With HSE06@PBE, we obtain for the (100) face of SiO2 (silica) (I4_1/amd, tetragonal) (thickness t = 3.5 Å) an electron affinity of 2.52 eV. As measured, SiO2 (amorphous) has an electron affinity of 0.9 eV (300 K, approximate).